monoclinic HoNi2B2 [C2/c] by r2SCAN meta-GGA => electrons per atom (filled shells, Ho 5d) 2.1, band centre from the Fermi level (filled shells, Ho 5d) -3.22 eV, electrons per atom (filled shells, Ni 3d) 8.7, band centre from the Fermi level (filled shells, Ni 3d) -2.76 eV, electrons per atom (filled shells, B 2p) 2.7, band centre from the Fermi level (filled shells, B 2p) -4.19 eV
orthorhombic Nb12Pt3In [Pmmm] by r2SCAN meta-GGA => electrons per atom (filled shells, Nb 4d) 4.2, band centre from the Fermi level (filled shells, Nb 4d) -2.22 eV, electrons per atom (filled shells, Pt 5d) 8.7, band centre from the Fermi level (filled shells, Pt 5d) -4.38 eV, electrons per atom (filled shells, In 5s) 1.0, band centre from the Fermi level (filled shells, In 5s) -6.78 eV
tetragonal Mn3NiPd12 [P4/mmm] by r2SCAN meta-GGA => electrons per atom (filled shells, Mn 3d) 5.4, band centre from the Fermi level (filled shells, Mn 3d) -2.91 eV, electrons per atom (filled shells, Ni 3d) 8.7, band centre from the Fermi level (filled shells, Ni 3d) -1.95 eV, electrons per atom (filled shells, Pd 4d) 9.3, band centre from the Fermi level (filled shells, Pd 4d) -2.75 eV
monoclinic Y5GaTe5 [C2/m] by r2SCAN+rVV10 => electrons per atom (filled shells, Y 4d) 2.0, electrons per atom (filled shells, Ga 4s) 1.2, band centre from the Fermi level (filled shells, Ga 4s) -5.74 eV, electrons per atom (filled shells, Ga 4p) 2.7, band centre from the Fermi level (filled shells, Ga 4p) -0.85 eV, electrons per atom (filled shells, Te 5s) 1.7
tetragonal LaNi2Si2 [I4/mmm] by r2SCAN meta-GGA => electrons per atom (filled shells, La 5d) 2.4, band centre from the Fermi level (filled shells, La 5d) -2.81 eV, electrons per atom (filled shells, La 4f) 0.2, band centre from the Fermi level (filled shells, La 4f) -2.16 eV, electrons per atom (filled shells, Ni 3d) 8.9, band centre from the Fermi level (filled shells, Ni 3d) -2.14 eV
monoclinic Sr2MgAu2 [C2/m] by r2SCAN meta-GGA => electrons per atom (filled shells, Au 5d) 9.9, band centre from the Fermi level (filled shells, Au 5d) -4.83 eV
orthorhombic Sr3LaMnCrO8 [Amm2] by r2SCAN+U => electrons per atom (filled shells, Cr 3d) 4.1, band centre from the valence band top (filled shells, Cr 3d) -2.48 eV, electrons per atom (filled shells, O 2p) 5.1, band centre from the valence band top (filled shells, O 2p) -2.84 eV
monoclinic La4SbAs2P [P2/m] by r2SCAN+rVV10 => electrons per atom (filled shells, La 5d) 1.9, electrons per atom (filled shells, La 4f) 0.2, band centre from the Fermi level (filled shells, La 4f) -1.18 eV, electrons per atom (filled shells, Sb 5s) 1.5, band centre from the Fermi level (filled shells, Sb 5s) -8.30 eV, electrons per atom (filled shells, Sb 5p) 3.8
orthorhombic Sc3FeC3 [Cmcm] by r2SCAN meta-GGA => electrons per atom (filled shells, Sc 3d) 1.8, electrons per atom (filled shells, Fe 3d) 6.6, band centre from the Fermi level (filled shells, Fe 3d) -3.26 eV, electrons per atom (filled shells, C 2p) 3.4, band centre from the Fermi level (filled shells, C 2p) -2.90 eV
tetragonal Mn4Co5Zn [P4/mmm] by r2SCAN meta-GGA => electrons per atom (filled shells, Mn 3d) 5.8, band centre from the Fermi level (filled shells, Mn 3d) -2.13 eV, electrons per atom (filled shells, Co 3d) 7.9, band centre from the Fermi level (filled shells, Co 3d) -1.81 eV, electrons per atom (filled shells, Zn 3d) 9.9, band centre from the Fermi level (filled shells, Zn 3d) -7.23 eV
orthorhombic SrIn4S7 [Pmmn] by r2SCAN+rVV10 => electrons per atom (filled shells, In 5s) 0.9, band centre from the valence band top (filled shells, In 5s) -5.94 eV, electrons per atom (filled shells, In 5p) 1.5, electrons per atom (filled shells, S 3p) 4.8, band centre from the valence band top (filled shells, S 3p) -1.96 eV
monoclinic Sc2Fe2GeSiC [Cm] by r2SCAN meta-GGA => electrons per atom (filled shells, Ge 4p) 3.2, band centre from the Fermi level (filled shells, Ge 4p) -3.42 eV, electrons per atom (filled shells, Si 3p) 3.2, band centre from the Fermi level (filled shells, Si 3p) -3.46 eV, electrons per atom (filled shells, C 2p) 3.4, band centre from the Fermi level (filled shells, C 2p) -3.72 eV
rhombohedral Ca3Ag8Bi [R3m] by r2SCAN meta-GGA => electrons per atom (filled shells, Ag 4d) 9.9, band centre from the Fermi level (filled shells, Ag 4d) -4.99 eV, electrons per atom (filled shells, Bi 6s) 1.9, band centre from the Fermi level (filled shells, Bi 6s) -10.96 eV, electrons per atom (filled shells, Bi 6p) 4.2, band centre from the Fermi level (filled shells, Bi 6p) -2.59 eV
tetragonal TiPt12Zn3 [P4/mmm] by r2SCAN meta-GGA => electrons per atom (filled shells, Ti 3d) 2.8, band centre from the Fermi level (filled shells, Ti 3d) -2.99 eV, electrons per atom (filled shells, Pt 5d) 9.0, band centre from the Fermi level (filled shells, Pt 5d) -3.46 eV, electrons per atom (filled shells, Zn 3d) 10, band centre from the Fermi level (filled shells, Zn 3d) -7.06 eV
orthorhombic Ba5Pd6 [Cmmm] by r2SCAN meta-GGA => electrons per atom (filled shells, Ba 5p) 6.0, band centre from the Fermi level (filled shells, Ba 5p) -13.65 eV, electrons per atom (filled shells, Pd 4d) 9.6, band centre from the Fermi level (filled shells, Pd 4d) -2.39 eV
NaSn4(PO4)3 [R3c] by r2SCAN meta-GGA => electrons per atom (filled shells, O 2p) 5.0, band centre from the valence band top (filled shells, O 2p) -3.46 eV
orthorhombic TaAlGe [F222] by r2SCAN meta-GGA => electrons per atom (filled shells, Ge 4p) 2.7, band centre from the Fermi level (filled shells, Ge 4p) -3.54 eV
K3La2NpS6 [C2/m] by r2SCAN+rVV10 => electrons per atom (filled shells, Np 5f) 4.2, band centre from the valence band top (filled shells, Np 5f) -0.25 eV, electrons per atom (filled shells, S 3p) 4.9, band centre from the valence band top (filled shells, S 3p) -2.63 eV
K2U(BO3)2 [R-3m] by r2SCAN+U => electrons per atom (filled shells, B 2p) 1.0, band centre from the valence band top (filled shells, B 2p) -6.20 eV, electrons per atom (filled shells, O 2p) 4.9, band centre from the valence band top (filled shells, O 2p) -4.58 eV
AcRuIrGe2 [I-4m2] by r2SCAN meta-GGA => electrons per atom (filled shells, Ir 5d) 8.0, band centre from the Fermi level (filled shells, Ir 5d) -3.26 eV, electrons per atom (filled shells, Ge 4s) 1.3, band centre from the Fermi level (filled shells, Ge 4s) -9.54 eV, electrons per atom (filled shells, Ge 4p) 2.7, band centre from the Fermi level (filled shells, Ge 4p) -3.86 eV
orthorhombic YSeS [Immm] by r2SCAN meta-GGA => electrons per atom (filled shells, Y 4d) 1.8, electrons per atom (filled shells, Se 4p) 4.4, band centre from the valence band top (filled shells, Se 4p) -2.69 eV, electrons per atom (filled shells, S 3p) 4.7, band centre from the valence band top (filled shells, S 3p) -1.91 eV
cubic In7GeIrO8 [F-43m] by r2SCAN meta-GGA => electrons per atom (filled shells, In 5s) 0.9, band centre from the valence band top (filled shells, In 5s) -4.10 eV, electrons per atom (filled shells, In 5p) 1.1, band centre from the valence band top (filled shells, In 5p) -2.98 eV, electrons per atom (filled shells, Ge 4s) 0.6, band centre from the valence band top (filled shells, Ge 4s) -8.27 eV
rhombohedral TiAgB [R3m] by r2SCAN meta-GGA => electrons per atom (filled shells, Ti 3d) 2.9, band centre from the Fermi level (filled shells, Ti 3d) -2.04 eV, electrons per atom (filled shells, Ag 4d) 9.8, band centre from the Fermi level (filled shells, Ag 4d) -4.79 eV, electrons per atom (filled shells, B 2p) 2.6, band centre from the Fermi level (filled shells, B 2p) -5.00 eV
monoclinic Ca3La2Au4 [P2_1/c] by r2SCAN meta-GGA => electrons per atom (filled shells, La 5d) 2.4, band centre from the Fermi level (filled shells, La 5d) -1.99 eV, electrons per atom (filled shells, La 4f) 0.1, band centre from the Fermi level (filled shells, La 4f) -2.10 eV, electrons per atom (filled shells, Au 5d) 9.7, band centre from the Fermi level (filled shells, Au 5d) -4.94 eV
triclinic C14H11FN2OS [P-1] by r2SCAN+rVV10 => electrons per atom (filled shells, N 2p) 3.5, band centre from the valence band top (filled shells, N 2p) -6.32 eV, electrons per atom (filled shells, S 3p) 4.4, band centre from the valence band top (filled shells, S 3p) -1.35 eV, electrons per atom (filled shells, F 2p) 5.3, band centre from the valence band top (filled shells, F 2p) -6.20 eV
trigonal Cs3BiV2O8 [P-3m1] by r2SCAN meta-GGA => electrons per atom (filled shells, Cs 5p) 5.9, band centre from the valence band top (filled shells, Cs 5p) -6.41 eV, electrons per atom (filled shells, Bi 6s) 1.7, band centre from the valence band top (filled shells, Bi 6s) -7.43 eV, electrons per atom (filled shells, Bi 6p) 1.2, band centre from the valence band top (filled shells, Bi 6p) -3.71 eV
Ba11Bi10 [I4/mmm] by r2SCAN+rVV10 => electrons per atom (filled shells, Ba 5p) 6.0, band centre from the Fermi level (filled shells, Ba 5p) -13.93 eV, electrons per atom (filled shells, Bi 6s) 1.9, band centre from the Fermi level (filled shells, Bi 6s) -10.09 eV, electrons per atom (filled shells, Bi 6p) 4.5, band centre from the Fermi level (filled shells, Bi 6p) -1.57 eV
MgPtAuIn [P4mm] by r2SCAN meta-GGA => electrons per atom (filled shells, In 5p) 2.4, band centre from the Fermi level (filled shells, In 5p) -4.25 eV
C4H8Cl3GaO [P21/m] by r2SCAN+rVV10 => electrons per atom (filled shells, C 2p) 3.0, band centre from the valence band top (filled shells, C 2p) -3.44 eV, electrons per atom (filled shells, O 2p) 4.3, band centre from the valence band top (filled shells, O 2p) -3.87 eV, electrons per atom (filled shells, Cl 3p) 5.4, band centre from the valence band top (filled shells, Cl 3p) -0.97 eV
rhombohedral BaMg2Ga4Al [R-3m] by r2SCAN meta-GGA => electrons per atom (filled shells, Ba 5p) 5.9, band centre from the Fermi level (filled shells, Ba 5p) -13.83 eV, electrons per atom (filled shells, Ga 4s) 1.4, band centre from the Fermi level (filled shells, Ga 4s) -5.73 eV, electrons per atom (filled shells, Ga 4p) 2.5, band centre from the Fermi level (filled shells, Ga 4p) -2.82 eV
monoclinic In2HfI2Cl4 [C2/m] by r2SCAN+rVV10 => electrons per atom (filled shells, Cl 3p) 5.4, band centre from the valence band top (filled shells, Cl 3p) -3.27 eV
monoclinic C2H6O2N4 [P2_1/c] by r2SCAN+rVV10 => electrons per atom (filled shells, N 2p) 3.7, band centre from the valence band top (filled shells, N 2p) -5.44 eV